Relaxed structures from a DFT study of Bi on Al's site in ScAl7N8 (Cm)

They can include metastable forms and reference structures, such as a clean host or a free molecule. Learned potentials proposed many of the starting structures, and made any amorphous part.

A periodic cell (Al27BiN32Sc4, charge -3, atomic moments summing to 0.6 μB), relaxed in r2SCAN with forces of up to 0.37 eV/Å left:
64
Lattice="-5.0116 6.3218 5.4805 5.0116 6.3218 -5.4805 -5.0257 6.3218 -5.484" pbc="T T T"
Al 0.006 11.063 -8.124
N -0.661 9.478 -7.403
Al -2.523 9.481 -7.307
Al -2.473 12.659 -7.259
N -0.57 12.66 -7.259
Al -4.967 9.444 -5.482
Sc 0.003 9.362 -5.465
N -3.079 9.508 -5.493
N 2.105 9.454 -5.455
N -3.08 15.811 -5.493
Al -4.967 15.874 -5.482
N -2.992 12.661 -5.443
Sc -5.091 12.661 -5.274
Bi 0.346 6.34 -5.237
N -5.604 10.842 -4.564
Al -2.453 11.062 -4.568
N -0.574 11.148 -4.571
Al -2.452 14.259 -4.567
N -5.606 14.477 -4.562
Al -2.635 7.929 -4.481
Al 2.678 7.932 -4.498
N -5.465 8.006 -4.419
N -5.462 17.312 -4.419
N -0.901 8.196 -4.156
Al -5.007 11.043 -2.794
N -3.063 11.056 -2.75
Al 0.028 11.057 -2.807
Al -5.007 14.276 -2.791
Al 0.043 4.784 -2.654
N 1.982 4.764 -2.689
Al 0.043 7.891 -2.653
N 1.981 7.912 -2.684
N -3.063 14.263 -2.75
N -3.142 4.76 -2.598
Al -5.009 7.936 -2.643
N -3.145 7.917 -2.6
N -5.81 12.659 -2.615
N -0.526 12.66 -2.106
N -5.672 9.522 -1.922
Al -7.502 12.661 -1.94
Al -2.393 12.659 -1.924
N -0.518 3.117 -1.777
Al -2.416 3.172 -1.809
Al -2.487 6.339 -1.777
N -0.596 6.337 -1.797
Al -7.534 9.518 -1.825
Al -2.419 9.504 -1.808
N -0.52 9.559 -1.777
N -2.309 12.659 -0.057
Sc -0.111 12.661 -0.064
Al -4.963 6.337 0.035
N -2.911 9.546 0.028
Sc -5.014 9.635 0.017
N -7.959 12.658 -0.039
N -3.006 6.337 0.071
N -5.586 7.848 0.907
Al -2.431 4.711 0.97
Al -2.432 7.964 0.968
Al -7.645 11.068 1
Al -2.33 11.066 0.98
N -5.909 10.803 1.323
N -3.12 4.71 2.731
Al -4.984 7.941 2.67
N -3.121 7.967 2.73

A periodic cell (Al27BiN32Sc4, charge +2), relaxed in HSE06:
64
Lattice="-5.0116 6.3218 5.4805 5.0116 6.3218 -5.4805 -5.0257 6.3218 -5.484" pbc="T T T"
Al 0.019 11.055 -8.194
N -0.637 9.477 -7.407
Al -2.523 9.474 -7.322
Al -2.45 12.642 -7.302
N -0.539 12.642 -7.294
Bi 0.002 6.321 -5.475
N 2.137 6.32 -5.467
Al -4.99 9.479 -5.469
N -3.052 9.495 -5.474
N 2.053 9.467 -5.476
Sc -0.001 9.559 -5.491
N -2.986 12.642 -5.49
Al -4.99 15.804 -5.469
N -3.052 15.789 -5.474
Al -2.483 11.088 -4.553
Al -2.483 14.196 -4.553
Al -2.57 7.931 -4.512
N -5.556 7.984 -4.491
Al 2.619 7.974 -4.498
N -5.617 10.96 -4.527
N -0.603 11.168 -4.491
N -5.617 14.324 -4.527
N -5.556 17.3 -4.491
N -0.659 7.946 -4.403
Al -4.977 10.975 -2.806
Al -4.977 14.309 -2.806
N -3.094 4.719 -2.701
N 1.941 4.752 -2.73
Al -4.993 7.908 -2.714
N -3.094 7.922 -2.701
N 1.941 7.889 -2.73
N -3.084 11.054 -2.727
Al 0.026 11.074 -2.741
N -3.084 14.23 -2.727
Al 0.046 4.731 -2.649
Al 0.046 7.91 -2.649
N -5.61 12.642 -2.006
N -0.619 6.32 -1.947
N -5.649 9.486 -1.927
Al -7.557 12.642 -1.884
Al -2.442 12.642 -1.916
N -0.585 12.642 -1.928
N -0.532 3.142 -1.815
Al -2.442 3.152 -1.819
Al -2.515 6.32 -1.839
Al -7.535 9.488 -1.842
Al -2.443 9.489 -1.819
N -0.532 9.498 -1.815
Al -4.985 6.32 0.029
N -3.032 6.32 0.014
Sc -0.019 6.32 -0.002
Sc -5.013 9.403 -0.011
N -2.959 9.495 0.004
Sc -10.007 12.642 -0.005
N -7.904 12.642 -0.005
Al -2.469 4.727 0.935
Al -2.469 7.913 0.935
N -5.615 7.794 0.989
Al -7.581 11.031 0.968
Al -2.392 10.988 0.982
N -5.67 11.016 1.078
N -3.087 4.739 2.74
Al -4.985 7.888 2.739
N -3.087 7.901 2.74

A periodic cell (Al27BiN32Sc4, charge +1, net moment 1 μB), relaxed in HSE06:
64
Lattice="-5.0116 6.3218 5.4805 5.0116 6.3218 -5.4805 -5.0257 6.3218 -5.484" pbc="T T T"
Al 0.022 11.049 -8.177
N -0.642 9.468 -7.403
Al -2.526 9.477 -7.323
Al -2.458 12.645 -7.302
N -0.546 12.645 -7.292
N 2.322 6.323 -5.454
Sc 4.971 6.323 -5.481
Al -4.982 9.478 -5.471
N -3.054 9.501 -5.476
Sc -0.013 9.53 -5.477
N 2.049 9.457 -5.47
N -2.987 12.645 -5.487
Al -4.981 15.812 -5.471
N -3.053 15.79 -5.476
Al -2.484 11.088 -4.552
Al -2.484 14.202 -4.552
Al -2.578 7.928 -4.506
N -5.525 8.008 -4.467
Al 2.645 7.965 -4.496
N -5.622 10.948 -4.55
N -0.606 11.167 -4.504
N -5.623 14.342 -4.55
N -5.526 17.282 -4.467
N -0.7 7.977 -4.359
Al -4.999 10.997 -2.818
Al 0.023 11.071 -2.754
Al -4.999 14.293 -2.818
N -3.099 4.722 -2.681
Al 0.031 4.728 -2.651
N 1.937 4.755 -2.728
Al -4.99 7.92 -2.696
N -3.099 7.924 -2.68
Al 0.031 7.919 -2.65
N 1.938 7.892 -2.728
N -3.09 11.062 -2.727
N -3.09 14.228 -2.727
N -5.68 12.645 -2.141
N -0.563 12.645 -1.964
N -0.618 6.323 -1.928
N -5.654 9.5 -1.923
Al -7.57 12.645 -1.9
Al -2.423 12.645 -1.9
Al -2.447 3.148 -1.812
N -0.537 3.132 -1.803
Al -2.513 6.323 -1.83
Al -7.538 9.492 -1.843
Al -2.447 9.499 -1.812
N -0.537 9.514 -1.803
Al -4.99 6.323 0.028
N -3.036 6.323 0.022
Sc -0.022 6.323 0.011
Sc -5.025 9.438 0.003
N -2.963 9.512 0.011
N -7.943 12.645 -0.013
Bi -4.986 12.647 -0.023
Al -2.472 4.721 0.932
Al -2.472 7.926 0.932
N -5.617 7.802 0.976
Al -7.59 11.042 0.974
Al -2.367 11.004 0.984
N -5.71 10.993 1.12
N -3.101 4.728 2.729
Al -4.988 7.898 2.727
N -3.101 7.919 2.73

A periodic cell (Al27BiN32Sc4), relaxed in HSE06:
64
Lattice="-5.0116 6.3218 5.4805 5.0116 6.3218 -5.4805 -5.0257 6.3218 -5.484" pbc="T T T"
Al 0.038 11.036 -8.162
N -0.633 9.454 -7.4
Al -2.514 9.476 -7.327
Al -2.453 12.642 -7.306
N -0.54 12.642 -7.291
N 2.531 6.32 -5.459
N 2.063 9.441 -5.466
Al -4.961 9.475 -5.473
N -3.044 9.506 -5.484
Sc -0.008 9.502 -5.467
Sc -5.038 12.642 -5.465
N -2.975 12.642 -5.488
Al -4.96 15.809 -5.473
N -3.043 15.779 -5.484
N -5.61 10.936 -4.565
Al -2.47 11.082 -4.552
Al -2.47 14.202 -4.551
N -5.61 14.347 -4.565
Al -2.58 7.925 -4.501
Al 2.688 7.945 -4.504
N -0.592 11.162 -4.517
N -5.478 8.025 -4.447
N -5.478 17.258 -4.447
N -0.731 8.013 -4.33
Al -5.007 11.021 -2.821
Al 0.039 11.063 -2.766
Al -5.007 14.263 -2.821
N -3.09 4.719 -2.66
Al 0.029 4.715 -2.659
N 1.947 4.754 -2.736
Al -4.974 7.926 -2.682
N -3.091 7.922 -2.659
Al 0.029 7.925 -2.658
N 1.947 7.886 -2.736
N -3.08 11.064 -2.729
N -3.08 14.219 -2.728
N -5.706 12.642 -2.194
N -0.524 12.642 -2.002
N -0.602 6.32 -1.921
N -5.645 9.508 -1.92
Al -7.554 12.642 -1.912
Al -2.386 12.642 -1.885
Al -2.436 3.136 -1.809
N -0.526 3.116 -1.793
Al -2.497 6.32 -1.824
Al -7.526 9.486 -1.847
Al -2.436 9.504 -1.809
N -0.525 9.524 -1.792
Al -4.978 6.32 0.026
N -3.024 6.32 0.027
Sc -5.019 9.46 0.013
N -2.948 9.521 0.015
N -7.939 12.642 -0.017
Bi -4.968 12.644 -0.016
Sc -0.094 12.642 -0.004
Al -2.456 4.71 0.931
Al -2.456 7.931 0.931
N -5.604 7.801 0.963
Al -7.591 11.037 0.979
Al -2.323 11.017 0.976
N -5.741 10.952 1.149
N -3.094 4.712 2.721
Al -4.972 7.899 2.715
N -3.094 7.928 2.721

A periodic cell (Al27BiN32Sc4, charge -1, net moment 1 μB), relaxed in HSE06 with forces of up to 0.30 eV/Å left:
64
Lattice="-5.0116 6.3218 5.4805 5.0116 6.3218 -5.4805 -5.0257 6.3218 -5.484" pbc="T T T"
Al 0.027 11.043 -8.145
N -0.649 9.466 -7.404
Al -2.52 9.477 -7.327
Al -2.458 12.642 -7.299
N -0.553 12.642 -7.283
Sc -0.011 9.387 -5.459
N 2.077 9.443 -5.464
Al -4.958 9.458 -5.467
N -3.046 9.492 -5.486
N -2.963 12.642 -5.476
Al -4.958 15.826 -5.467
N -3.046 15.792 -5.486
Sc -5.032 12.642 -5.401
N -5.608 10.909 -4.565
Al -2.448 11.062 -4.564
Al -2.448 14.222 -4.565
N -5.608 14.375 -4.565
Al -2.582 7.9 -4.489
Al 2.687 7.942 -4.511
N -0.571 11.13 -4.547
N -5.474 8.012 -4.436
N -5.474 17.272 -4.436
N -0.776 7.986 -4.257
Al -5.008 11.006 -2.815
Al 0.04 11.049 -2.79
Al -5.008 14.279 -2.814
N 1.942 4.761 -2.735
Al -4.984 7.919 -2.665
N 1.942 7.88 -2.735
N -3.068 11.056 -2.743
N -3.068 14.228 -2.743
N -3.109 4.729 -2.636
Al 0.017 4.732 -2.638
N -3.109 7.912 -2.636
Al 0.017 7.908 -2.638
N -5.73 12.642 -2.299
N -0.514 12.642 -2.042
N -5.659 9.497 -1.924
Al -7.558 12.642 -1.921
Al -2.366 12.642 -1.916
Al -2.429 3.144 -1.808
N -0.52 3.107 -1.781
Al -2.491 6.32 -1.8
N -0.595 6.32 -1.849
Al -7.531 9.485 -1.847
Al -2.429 9.496 -1.808
N -0.52 9.533 -1.781
Bi -4.882 12.643 -0.182
Al -4.977 6.32 0.028
N -3.024 6.32 0.044
N -2.935 9.519 0.017
Sc -5.023 9.575 0.022
N -7.976 12.642 -0.035
N -2.452 12.642 -0.001
Sc -0.113 12.642 -0.022
Al -2.456 4.703 0.933
N -5.583 7.832 0.934
Al -2.456 7.937 0.933
Al -2.325 11.02 0.969
Al -7.593 11.062 0.992
N -5.787 10.975 1.224
N -3.099 4.705 2.719
Al -4.972 7.913 2.691
N -3.099 7.935 2.719

A periodic cell (Al27BiN32Sc4, charge -2), relaxed in HSE06 with forces of up to 0.11 eV/Å left:
64
Lattice="-5.0116 6.3218 5.4805 5.0116 6.3218 -5.4805 -5.0257 6.3218 -5.484" pbc="T T T"
Al 0.014 11.027 -8.125
N -0.671 9.45 -7.407
Al -2.537 9.469 -7.341
Al -2.477 12.629 -7.302
N -0.577 12.626 -7.284
Al -2.54 15.796 -7.331
Al -4.984 9.445 -5.475
N 2.079 9.421 -5.462
N -3.087 9.488 -5.52
N -2.964 12.63 -5.476
N -3.04 15.795 -5.475
Sc -0.029 9.293 -5.44
Sc -5.033 12.622 -5.376
Al -4.95 15.835 -5.448
N -5.615 10.885 -4.553
Al -2.419 11.025 -4.594
N -0.545 11.127 -4.587
Al -2.442 14.215 -4.572
N -5.6 14.376 -4.574
Al -2.612 7.914 -4.476
Al 2.666 7.912 -4.522
N -5.484 7.988 -4.447
N -5.474 17.275 -4.418
N -0.897 8.193 -4.122
N 1.93 4.754 -2.752
Al -5 10.993 -2.781
N -3.041 11.025 -2.789
Al 0.028 11.031 -2.816
Al -5.023 14.278 -2.819
Al -5.018 7.899 -2.666
N 1.926 7.865 -2.738
N -3.077 14.208 -2.746
N -3.121 4.716 -2.629
Al 0.003 4.74 -2.641
N -3.161 7.884 -2.61
Al -0.003 7.917 -2.624
N -5.763 12.65 -2.378
N -0.511 12.637 -2.067
N -5.695 9.466 -1.941
Al -7.568 12.644 -1.931
Al -2.358 12.608 -1.943
Al -2.447 3.128 -1.804
N -0.541 3.103 -1.795
Al -2.499 6.312 -1.797
N -0.601 6.318 -1.826
Al -2.411 9.47 -1.837
N -0.503 9.554 -1.736
Bi -4.804 12.479 -0.263
Al -4.975 6.322 0.021
N -3.018 6.307 0.047
N -2.916 9.493 0.001
Sc -5.006 9.617 -0.017
N -7.987 12.645 -0.042
N -2.409 12.623 -0.024
Sc -0.115 12.625 -0.04
Al -2.462 4.681 0.934
N -5.584 7.846 0.915
Al -2.45 7.927 0.923
Al -2.324 11 0.951
Al -7.592 11.077 0.996
N -5.794 11.005 1.229
N -3.11 4.697 2.717
Al -4.984 7.914 2.668
N -3.115 7.934 2.702

A periodic cell (Al27BiN32Sc4, charge -3, net moment 1 μB), relaxed in HSE06:
64
Lattice="-5.0116 6.3218 5.4805 5.0116 6.3218 -5.4805 -5.0257 6.3218 -5.484" pbc="T T T"
Al -0.007 11.028 -8.127
N -0.681 9.449 -7.409
Al -2.543 9.463 -7.336
Al -2.485 12.631 -7.305
N -0.589 12.632 -7.286
Al -2.544 15.803 -7.331
Sc 0 9.288 -5.466
Al -4.983 9.449 -5.466
N 2.111 9.443 -5.469
N -3.096 9.492 -5.521
N -2.967 12.631 -5.479
Al -4.977 15.82 -5.458
N -3.087 15.777 -5.508
Sc -5.038 12.63 -5.379
Al -2.418 11.02 -4.597
N -0.545 11.12 -4.6
Al -2.426 14.236 -4.593
N -5.596 14.372 -4.552
Al -2.636 7.912 -4.481
Al 2.681 7.927 -4.528
N -5.601 10.891 -4.549
N -5.47 7.996 -4.43
N -5.472 17.271 -4.425
N -0.933 8.232 -4.136
Al -5.001 11.022 -2.768
N -3.04 11.024 -2.788
Al 0.02 11.025 -2.827
Al -5.008 14.244 -2.776
N -3.049 14.234 -2.78
Al -0.003 4.728 -2.668
N 1.935 4.749 -2.747
Al -0.001 7.901 -2.665
N 1.936 7.872 -2.743
N -3.158 4.729 -2.607
Al -5.023 7.914 -2.65
N -3.168 7.884 -2.602
N -5.801 12.635 -2.403
N -0.514 12.633 -2.091
Al -2.373 12.628 -1.955
N -5.694 9.491 -1.929
Al -7.561 12.635 -1.918
Al -2.425 3.146 -1.826
N -0.524 3.09 -1.77
Al -2.504 6.31 -1.799
N -0.604 6.313 -1.845
Al -2.411 9.466 -1.839
N -0.511 9.539 -1.755
Bi -4.644 12.602 -0.133
Sc -0.124 12.632 -0.05
Al -4.968 6.315 0.012
N -3.009 6.31 0.048
N -2.893 9.492 0.005
Sc -5.001 9.649 0.004
N -8.001 12.637 -0.029
N -2.321 12.638 -0.04
Al -2.446 4.694 0.943
N -5.564 7.832 0.887
Al -2.442 7.924 0.94
Al -2.332 11.013 0.946
Al -7.641 11.041 0.997
N -5.914 10.786 1.303
N -3.123 4.69 2.713
Al -4.992 7.917 2.655
N -3.124 7.933 2.709

A periodic cell (Al27BiN32Sc4, charge -4), relaxed in HSE06:
64
Lattice="-5.0116 6.3218 5.4805 5.0116 6.3218 -5.4805 -5.0257 6.3218 -5.484" pbc="T T T"
Al -0.028 11.042 -8.116
N -0.68 9.453 -7.394
Al -2.541 9.466 -7.32
Al -2.498 12.642 -7.268
N -0.603 12.642 -7.265
Al -2.541 15.818 -7.319
Sc 0.009 9.273 -5.461
Al -4.982 9.422 -5.474
N -3.102 9.488 -5.514
N 2.118 9.455 -5.472
N -3.102 15.796 -5.513
Al -4.982 15.863 -5.473
Bi 0.415 6.318 -5.419
N -2.997 12.642 -5.448
Sc -5.09 12.642 -5.281
N -5.592 10.834 -4.561
Al -2.429 11.021 -4.592
N -0.552 11.122 -4.611
Al -2.43 14.262 -4.592
N -5.592 14.449 -4.56
Al -2.651 7.918 -4.476
Al 2.657 7.918 -4.53
N -5.476 7.978 -4.419
N -5.478 17.307 -4.419
N -0.973 8.289 -4.097
Al -5.008 11.035 -2.773
N -3.05 11.029 -2.781
Al 0.014 11.029 -2.838
Al -5.008 14.249 -2.773
N -3.051 14.254 -2.78
Al 0.014 4.759 -2.674
N 1.958 4.75 -2.709
Al 0.014 7.881 -2.674
N 1.959 7.89 -2.709
N -5.854 12.642 -2.661
N -3.185 4.754 -2.589
Al -5.04 7.92 -2.635
N -3.185 7.885 -2.589
N -0.519 12.642 -2.123
Al -7.531 12.642 -1.958
Al -2.388 12.642 -1.963
N -5.691 9.509 -1.914
N -0.516 3.086 -1.763
Al -2.41 3.17 -1.838
Al -2.502 6.32 -1.784
N -0.602 6.32 -1.805
Al -2.408 9.468 -1.84
N -0.514 9.555 -1.762
N -2.287 12.644 -0.09
Sc -0.128 12.642 -0.073
Al -4.96 6.321 0.019
N -2.893 9.506 0.007
Sc -5.001 9.689 0.019
N -7.984 12.642 -0.047
N -2.998 6.32 0.063
N -5.564 7.841 0.87
Al -2.357 11.045 0.95
Al -2.425 4.697 0.959
Al -2.425 7.943 0.959
Al -7.663 11.045 1.005
N -5.982 10.681 1.379
Al -4.998 7.932 2.643
N -3.134 4.686 2.714
N -3.134 7.954 2.714

A periodic cell (Al27BiN32Sc4, charge +2), relaxed in DD-RSH-CAM:
64
Lattice="-5.0116 6.3218 5.4805 5.0116 6.3218 -5.4805 -5.0257 6.3218 -5.484" pbc="T T T"
Al 0.018 11.053 -8.197
N -0.638 9.477 -7.408
Al -2.523 9.473 -7.323
Al -2.448 12.642 -7.302
N -0.539 12.642 -7.295
Bi 0.001 6.321 -5.472
N 2.133 6.32 -5.466
Al -4.991 9.479 -5.466
N -3.052 9.494 -5.473
N 2.054 9.468 -5.476
Sc 0 9.56 -5.492
N -2.983 12.642 -5.49
Al -4.991 15.804 -5.466
N -3.051 15.79 -5.473
Al -2.48 11.089 -4.553
Al -2.48 14.195 -4.553
Al -2.566 7.931 -4.512
N -5.559 7.984 -4.491
Al 2.618 7.976 -4.497
N -5.616 10.96 -4.526
N -0.603 11.169 -4.49
N -5.616 14.324 -4.526
N -5.559 17.299 -4.492
N -0.657 7.945 -4.405
Al -4.978 10.973 -2.807
Al -4.978 14.311 -2.807
N -3.095 4.718 -2.702
Al 0.045 4.731 -2.651
N 1.94 4.751 -2.73
Al -4.994 7.909 -2.716
N -3.095 7.922 -2.703
Al 0.045 7.909 -2.651
N 1.939 7.889 -2.73
N -3.085 11.054 -2.727
Al 0.026 11.077 -2.741
N -3.085 14.23 -2.727
N -5.609 12.642 -2.002
N -0.62 6.32 -1.948
N -5.65 9.486 -1.928
Al -7.554 12.642 -1.884
Al -2.443 12.642 -1.917
N -0.588 12.642 -1.928
N -0.531 3.143 -1.815
Al -2.441 3.152 -1.819
Al -2.516 6.32 -1.841
Al -7.535 9.489 -1.842
Al -2.441 9.488 -1.819
N -0.532 9.498 -1.815
Al -4.987 6.32 0.032
N -3.031 6.32 0.014
Sc -0.017 6.32 -0.003
Sc -5.012 9.402 -0.011
N -2.958 9.495 0.005
Sc -10.007 12.642 -0.004
N -7.903 12.642 -0.005
Al -2.466 4.727 0.935
Al -2.466 7.913 0.935
N -5.614 7.793 0.99
Al -7.578 11.031 0.968
Al -2.393 10.987 0.983
N -5.669 11.017 1.076
N -3.088 4.741 2.741
Al -4.986 7.885 2.739
N -3.088 7.9 2.74

A periodic cell (Al27BiN32Sc4, charge +1, net moment 1 μB), relaxed in DD-RSH-CAM with forces of up to 0.10 eV/Å left:
64
Lattice="-5.0116 6.3218 5.4805 5.0116 6.3218 -5.4805 -5.0257 6.3218 -5.484" pbc="T T T"
Al 0.022 11.047 -8.179
N -0.643 9.468 -7.404
Al -2.527 9.476 -7.323
Al -2.456 12.645 -7.302
N -0.546 12.645 -7.293
N 2.324 6.323 -5.45
Sc 4.969 6.323 -5.48
Al -4.982 9.478 -5.469
N -3.053 9.5 -5.475
Sc -0.012 9.529 -5.477
N 2.05 9.457 -5.469
N -2.985 12.645 -5.487
Al -4.982 15.812 -5.469
N -3.052 15.791 -5.475
Al -2.482 11.089 -4.551
Al -2.482 14.201 -4.551
Al -2.575 7.927 -4.506
N -5.527 8.009 -4.467
Al 2.646 7.966 -4.495
N -5.622 10.948 -4.549
N -0.605 11.167 -4.504
N -5.622 14.343 -4.549
N -5.527 17.281 -4.467
N -0.698 7.972 -4.36
Al -5.001 10.995 -2.82
Al 0.022 11.073 -2.754
Al -5 14.295 -2.82
N -3.099 4.722 -2.682
Al 0.029 4.729 -2.652
N 1.936 4.754 -2.727
Al -4.99 7.922 -2.698
N -3.1 7.925 -2.682
Al 0.03 7.918 -2.652
N 1.936 7.892 -2.727
N -3.091 11.062 -2.727
N -3.091 14.228 -2.727
N -5.685 12.645 -2.147
N -0.566 12.645 -1.964
N -0.62 6.323 -1.928
N -5.655 9.5 -1.923
Al -7.571 12.645 -1.902
Al -2.424 12.645 -1.899
Al -2.446 3.148 -1.811
N -0.537 3.133 -1.803
Al -2.514 6.323 -1.83
Al -7.539 9.492 -1.843
Al -2.446 9.499 -1.811
N -0.537 9.514 -1.803
Al -4.992 6.323 0.031
N -3.036 6.323 0.022
Sc -0.02 6.323 0.01
Sc -5.024 9.439 0.003
N -2.962 9.511 0.011
N -7.942 12.645 -0.014
Bi -4.988 12.647 -0.025
Al -2.469 4.72 0.932
Al -2.469 7.927 0.932
N -5.617 7.802 0.977
Al -7.586 11.042 0.975
Al -2.366 11.003 0.986
N -5.708 10.998 1.119
N -3.103 4.728 2.729
Al -4.989 7.895 2.727
N -3.103 7.918 2.729

A periodic cell (Al27BiN32Sc4), relaxed in DD-RSH-CAM with forces of up to 0.12 eV/Å left:
64
Lattice="-5.0116 6.3218 5.4805 5.0116 6.3218 -5.4805 -5.0257 6.3218 -5.484" pbc="T T T"
Al 0.038 11.033 -8.165
N -0.634 9.453 -7.4
Al -2.516 9.476 -7.328
Al -2.451 12.642 -7.308
N -0.539 12.642 -7.293
N 2.544 6.32 -5.456
N 2.065 9.442 -5.465
Al -4.961 9.476 -5.471
N -3.044 9.506 -5.483
Sc -0.006 9.502 -5.466
Sc -5.036 12.642 -5.468
N -2.973 12.642 -5.489
Al -4.961 15.808 -5.47
N -3.043 15.778 -5.483
N -5.609 10.937 -4.564
Al -2.468 11.084 -4.551
Al -2.468 14.2 -4.551
N -5.609 14.347 -4.564
Al -2.579 7.927 -4.5
Al 2.691 7.945 -4.505
N -0.592 11.161 -4.516
N -5.478 8.029 -4.447
N -5.478 17.255 -4.446
N -0.732 8.005 -4.333
Al -5.009 11.022 -2.821
Al 0.039 11.066 -2.766
Al -5.009 14.262 -2.821
N -3.092 4.718 -2.66
Al 0.026 4.716 -2.661
N 1.946 4.753 -2.736
Al -4.974 7.929 -2.684
N -3.092 7.922 -2.66
Al 0.026 7.924 -2.661
N 1.946 7.887 -2.736
N -3.08 11.066 -2.728
N -3.08 14.218 -2.728
N -5.712 12.642 -2.194
N -0.524 12.642 -2.003
N -0.606 6.32 -1.923
N -5.646 9.509 -1.919
Al -7.555 12.642 -1.917
Al -2.384 12.642 -1.881
Al -2.435 3.135 -1.808
N -0.525 3.117 -1.793
Al -2.5 6.32 -1.824
Al -7.527 9.486 -1.847
Al -2.435 9.505 -1.808
N -0.525 9.523 -1.792
Al -4.98 6.32 0.028
N -3.024 6.32 0.027
Sc -5.018 9.46 0.014
N -2.947 9.52 0.016
N -7.935 12.642 -0.016
Bi -4.974 12.644 -0.016
Sc -0.097 12.642 -0.002
Al -2.454 4.709 0.931
Al -2.453 7.931 0.931
N -5.603 7.801 0.964
Al -7.59 11.036 0.981
Al -2.32 11.017 0.976
N -5.742 10.959 1.146
N -3.096 4.711 2.72
Al -4.973 7.896 2.715
N -3.096 7.929 2.72

A periodic cell (Al27BiN32Sc4, charge -1, net moment 1 μB), relaxed in DD-RSH-CAM:
64
Lattice="-5.0116 6.3218 5.4805 5.0116 6.3218 -5.4805 -5.0257 6.3218 -5.484" pbc="T T T"
Al 0.026 11.039 -8.148
N -0.653 9.464 -7.404
Al -2.523 9.478 -7.327
Al -2.457 12.642 -7.3
N -0.552 12.642 -7.286
Al -2.523 15.806 -7.327
N 2.581 6.32 -5.478
Sc -0.008 9.391 -5.46
N 2.078 9.442 -5.463
Al -4.959 9.46 -5.465
N -3.046 9.493 -5.483
N -2.96 12.642 -5.477
Al -4.959 15.824 -5.465
N -3.046 15.791 -5.483
Sc -5.028 12.642 -5.41
N -5.607 10.911 -4.565
Al -2.446 11.065 -4.563
Al -2.446 14.22 -4.564
N -5.607 14.373 -4.565
Al -2.576 7.901 -4.487
Al 2.688 7.941 -4.51
N -0.571 11.131 -4.545
N -5.477 8.015 -4.437
N -5.477 17.269 -4.437
N -0.775 7.989 -4.258
Al -5.012 11.006 -2.816
Al 0.039 11.051 -2.788
Al -5.012 14.278 -2.816
N 1.941 4.76 -2.733
Al -4.985 7.924 -2.668
N 1.941 7.881 -2.733
N -3.069 11.059 -2.743
N -3.069 14.225 -2.744
N -3.112 4.727 -2.638
Al 0.013 4.734 -2.641
N -3.112 7.914 -2.638
Al 0.013 7.906 -2.641
N -5.739 12.642 -2.305
N -0.513 12.642 -2.039
N -0.602 6.32 -1.852
N -5.664 9.498 -1.924
Al -7.562 12.642 -1.927
Al -2.362 12.642 -1.912
Al -2.431 3.142 -1.807
N -0.522 3.108 -1.78
Al -2.497 6.32 -1.803
Al -2.432 9.498 -1.807
N -0.523 9.532 -1.78
Bi -4.873 12.643 -0.167
Al -4.977 6.32 0.029
N -3.021 6.32 0.043
N -2.934 9.52 0.018
Sc -5.02 9.571 0.02
N -7.968 12.642 -0.035
Sc -0.107 12.642 -0.019
Al -2.454 4.701 0.931
N -5.583 7.831 0.936
Al -2.454 7.94 0.931
Al -2.323 11.021 0.971
Al -7.588 11.061 0.994
N -5.786 10.973 1.223
N -3.101 4.704 2.716
Al -4.972 7.911 2.693
N -3.1 7.936 2.716

A periodic cell (Al27BiN32Sc4, charge -2), relaxed in DD-RSH-CAM with forces of up to 0.13 eV/Å left:
64
Lattice="-5.0116 6.3218 5.4805 5.0116 6.3218 -5.4805 -5.0257 6.3218 -5.484" pbc="T T T"
Al 0.013 11.026 -8.13
N -0.672 9.45 -7.408
Al -2.538 9.469 -7.341
Al -2.475 12.629 -7.304
N -0.576 12.626 -7.286
Al -2.54 15.795 -7.332
Al -4.984 9.448 -5.473
N 2.08 9.423 -5.462
N -3.087 9.49 -5.52
N -2.963 12.63 -5.478
N -3.041 15.794 -5.475
Sc -0.028 9.302 -5.44
Sc -5.033 12.623 -5.383
Al -4.951 15.832 -5.445
N -5.614 10.887 -4.553
Al -2.419 11.027 -4.592
N -0.546 11.13 -4.582
Al -2.441 14.214 -4.571
N -5.599 14.374 -4.572
Al -2.606 7.917 -4.473
Al 2.668 7.912 -4.524
N -5.487 7.991 -4.448
N -5.477 17.271 -4.419
N -0.897 8.2 -4.12
N 1.928 4.753 -2.751
Al -5.003 10.992 -2.783
N -3.041 11.027 -2.789
Al 0.029 11.034 -2.812
Al -5.026 14.276 -2.82
Al -5.018 7.901 -2.671
N 1.924 7.865 -2.739
N -3.078 14.207 -2.746
N -3.123 4.716 -2.63
Al 0 4.74 -2.645
N -3.164 7.886 -2.61
Al -0.008 7.92 -2.627
N -5.763 12.648 -2.378
N -0.512 12.637 -2.065
N -5.696 9.465 -1.942
Al -7.566 12.644 -1.933
Al -2.355 12.608 -1.941
Al -2.445 3.129 -1.804
N -0.541 3.103 -1.794
Al -2.503 6.312 -1.798
N -0.605 6.318 -1.831
Al -2.409 9.47 -1.836
N -0.503 9.555 -1.732
Bi -4.806 12.475 -0.268
Al -4.977 6.321 0.022
N -3.019 6.307 0.047
N -2.915 9.491 0.003
Sc -5.004 9.61 -0.017
N -7.986 12.645 -0.039
N -2.406 12.622 -0.022
Sc -0.118 12.625 -0.036
Al -2.459 4.681 0.935
N -5.584 7.843 0.918
Al -2.447 7.927 0.925
Al -2.323 10.999 0.95
Al -7.587 11.075 0.997
N -5.792 11.001 1.226
N -3.111 4.696 2.717
Al -4.983 7.911 2.67
N -3.116 7.933 2.702
